Simulation summary

With r2SCAN meta-GGA, we obtain for the (021) Ga1 La3 Ni3 surface (Cmcm) (no spin) a work function Φ of 2.5 eV.
Calculations on Ta on Zr's site in HfZr3O8 (P1) with the study of a defect in HSE06 (on r2SCAN's structures) yield a depth of the defect donor level from the conduction band edge (HSE06 hybrid functional) of 0.97 eV, a HSE06 acceptor ionisation energy of the defect, measured from the top of the valence band of 5.05 eV and a depth of the deepest CTL from the closest band edge (HSE06 hybrid functional) of 0.97 eV.
With r2SCAN meta-GGA, we obtain for the (221) Al2 C1 Ta3 surface (P4132) a specific surface energy of 2.5 J/m².
With r2SCAN, against HSE06's band edges, we obtain for an antimony atom occupying a germanium lattice site (Sb_{Ge}) in Ge1 S4 Si1 (I-4) an EC − ED of 1.75 eV, an acceptor ionization energy ΔEA from the valence band edge of 2.11 eV and a depth of the defect's deepest level from the nearer band edge of 1.75 eV.